DFT results

A surface O atom (bonded to Si, and to Hf of the adsorbate; 0.7 Å below the adsorbate-free surface's top heavy atom; one of 2 alike) beside the adsorbed product of the step O-H* + O-Hf(MeCp)2(OMe)* → (O)2Hf(MeCp)2* + MeOH (earlier: Hf(MeCp)2Me(OMe) binds at O-H and loses Me as CH4) on amorphous SiO2 surface at a coverage of 4.1 OH per nm² (θ = 0.69 nm⁻²) was studied in PBEsol ΔSCF on r2SCAN+rVV10 geometries (remark: its lab check passed, but had no case like this; one small patch, and a learned potential made the glass; the surface is metastable, as it has a lower form; the product may have lower forms), where its core-level O 1s binding energy (from the vacuum level of the adsorbate-free surface, calibrated to one measured line) equals 536.53 eV and its core-level O 1s binding-energy shift (relative to the substrate's own line) equals -1.63 eV.

An O atom (bonded to O and 2 Hf of the surface) of adsorbed atomic O on amorphous HfO2 surface at a coverage of 6.7 OH per nm² (θ = 0.84 nm⁻²) was studied in HSE06 ΔSCF on r2SCAN+rVV10 geometries (remark: its lab check passed, but had no case like this; one small patch, and a learned potential made the glass; a bond of the surface opens; less sure, as electrons probably drifted into a level that the hole pulls down), where its core-level O 1s binding energy (from the vacuum level of the adsorbate-free surface, calibrated to one measured line) equals 536.53 eV and its core-level O 1s binding-energy shift (relative to the substrate's own line) equals 2.18 eV.

Within PBEsol ΔSCF on r2SCAN geometries, an O atom (bonded to 1 Ti at 1.70 Å and 1 Mg at 1.96 Å with an angle of 127°; bonded to the added Mg; 2.0 Å into the monoclinic HfO2(010) from the electrode's outer plane) at Mg on Hf's site (3.2 Å into the monoclinic HfO2(010) from the electrode's outer plane) in a stack of TiN(001)/m-HfO2(010)/TiN(001) stack with 3.7 extra O atoms per nm² (remark: atoms' shifts narrowly missed their lab check; one small model of the interface; the oxide's binding energies are probably too high) is found to have a core-level O 1s binding energy (from the Fermi level, calibrated to one measured line) of 529.51 eV.

Within r2SCAN ΔSCF on r2SCAN+rVV10 geometries, an O atom (in CO; bonded to C, and to Zn of the surface) of reacted CO (turned into CHO2 (with OH from the slab, on In and Zn)) on amorphous InGaZnO4 with 6.9 OH per nm² (coverage 0.86 per nm²) (remark: its lab check passed, but had no case like this; one small patch, and a learned potential made the glass; the surface is metastable, as it has a lower form; other products may be lower) is found to have a core-level O 1s binding energy (from the vacuum level of the adsorbate-free surface, calibrated to one measured line) of 537.20 eV, a core-level O 1s binding-energy shift (relative to the substrate's own line) of 2.65 eV, an initial-state part of the O 1s shift (relative to the substrate's own line) of 1.43 eV and a final-state (screening) part of the O 1s shift (relative to the substrate's own line) of 1.22 eV.

An O atom (in a molecule with no bond to the surface; bonded to C; accepting 2 H bonds from O) of intact adsorbed acetic acid on hydroxyl-covered (0001) face of alpha-Al2O3 bearing 15.3 bridged OH groups per square nanometre (θ = 0.73 nm⁻²) was studied in r2SCAN ΔSCF on r2SCAN+rVV10 geometries, where its core-level O 1s binding energy (from the vacuum level of the adsorbate-free surface, calibrated to one measured line) equals 536.64 eV, its core-level O 1s binding-energy shift (relative to the substrate's own line) equals 2.40 eV, its initial-state part of the O 1s shift (relative to the substrate's own line) equals 1.63 eV and its final-state (screening) part of the O 1s shift (relative to the substrate's own line) equals 0.77 eV.

An O atom (in ClMoO2; bonded to Mo; one of 2 alike) of the adsorbed product of the step Si-H* + MoO2Cl2 → Si-MoO2Cl* + HCl on Si(111) surface with each outermost Si atom capped by one H atom (θ = 0.87 nm⁻²) was studied in PBEsol ΔSCF on r2SCAN+rVV10 geometries (remark: its lab check passed, but had no case like this; the product may have lower forms; less sure, as electrons probably drifted into a level that the hole pulls down), where its core-level O 1s binding energy (from the vacuum level of the adsorbate-free surface, calibrated to one measured line) equals 535.42 eV.

Within PBEsol ΔSCF on r2SCAN+rVV10 geometries, an O atom (bonded to C; O-C 1.15 Å) of intact adsorbed W(CO)6 on clean (100) surface of TiN (θ = 0.86 nm⁻²) (remark: its lab check passed, but had no case like this; a charge-transfer final state, so the main line may lie higher) is found to have a core-level O 1s binding energy (from the Fermi level, calibrated to one measured line) of 533.09 eV.

Within r2SCAN ΔSCF on r2SCAN+rVV10 geometries, an O atom (in CO; bonded to C) of reacted Mo(CO)6 (split into C5MoO5 (on Ir and O) and CO (on Ir)) on Ir(111), with a quarter layer of O in fcc hollows (2×2) (coverage 0.98 per nm²) (remark: its lab check passed, but had no case like this; other products may be lower) is found to have a core-level O 1s binding energy (from the Fermi level, calibrated to one measured line) of 530.23 eV.

An O atom (bonded to C; O-C 1.15 Å; one of 3 alike) of intact adsorbed W(CO)6 on Mo(110), with half a layer of O in threefold hollows (2×1) (coverage 0.89 per nm²) was studied in r2SCAN ΔSCF on r2SCAN+rVV10 geometries (remark: its lab check passed, but had no case like this; at best metastable, as a reacted form is lower; a charge-transfer final state, so the main line may lie higher), where its core-level O 1s binding energy (from the Fermi level, calibrated to one measured line) equals 532.39 eV.

Within RPBE ΔSCF on r2SCAN+rVV10 geometries, an O atom (bonded to 3 Ru of the surface) of the adsorbed product of the step RuO4 → RuO3* + O* on pristine ruthenium (0001) substrate (θ = 0.99 nm⁻²) (remark: its lab check passed, but had no case like this; the product may have lower forms) is found to have a core-level O 1s binding energy (from the Fermi level, calibrated to one measured line) of 530.39 eV.